Calculated properties

| Formula | Method | Remark | Result |
|---|---|---|---|
| crystalline Ta3AlN4 on amorphous ZrO2 with 4.5 O/nm² between them | r2SCAN with HSE06 band edges | a learned potential made the glass; doubtful | p-type barrier height 3.847 eV |
| vertical WSeS/PtS2 heterostructure of monolayers | HSE06 with r2SCAN's spin-orbit shift | - | calculated energy gap of the bottom layer 2.621 eV; calculated energy gap of the top layer 1.904 eV |
| P6/mmm ZrB2(11-20) on P42/mbc PdSe(110) | r2SCAN+rVV10 | - | minimum atom–atom distance between film and substrate 2.05 Å |
| Y6WO12(10-11)/hexagonal BN(0001) interface | r2SCAN+rVV10 with HSE06 band edges | - | band offset VBM(film) − VBM(substrate) -0.24 eV; band offset CBM(film) − CBM(substrate) -1.34 eV |
| InAs(110)/CdSnAs2(110) interface | r2SCAN+rVV10 with HSE06 band edges | not checked against measurements | band offset VBM(film) − VBM(substrate) -0.06 eV; band offset CBM(film) − CBM(substrate) 0.04 eV |
| P63/mmc MnAs(10-11) on F-43m BeS(110) | r2SCAN+rVV10 with HSE06 band edges | this method failed a lab check: a barrier's change between two metals on one substrate | n-type barrier height 1.38 eV; p-type barrier height 2.70 eV |
| SiTe2(0001) deposited on ScN(100) | r2SCAN+rVV10 with HSE06 band edges | this method failed a lab check: a barrier's change between two metals on one substrate | n-type barrier height 0.72 eV; p-type barrier height 0.20 eV |
| P63/mcm Hf5Al3N(0001) on C2/c PrNbO4(22-1) | r2SCAN+rVV10 with HSE06 band edges | this method failed a lab check: a barrier's change between two metals on one substrate; 4f levels left out | n-type barrier height 0.69 eV; p-type barrier height 4.55 eV |
| P63/mmc MnBi(10-10) on Immm K2PtS2(001) | r2SCAN+rVV10 with HSE06 band edges | this method failed a lab check: a barrier's change between two metals on one substrate | n-type barrier height 1.86 eV; p-type barrier height 0.55 eV |
| P3121 Te(10-10) on Pbcn Rh2O3(010) | r2SCAN+rVV10 with HSE06 band edges | - | band offset VBM(film) − VBM(substrate) 1.05 eV; band offset CBM(film) − CBM(substrate) -1.10 eV |
| Pd3Sn on SiGe(110) | r2SCAN with HSE06 band edges | this method failed its lab check | n-type barrier height 0.70 eV; p-type barrier height 0.33 eV |
| MoNi3/4H-SiC(000-1) | r2SCAN with HSE06 band edges | this method failed its lab check | n-type barrier height 1.41 eV; p-type barrier height 1.72 eV |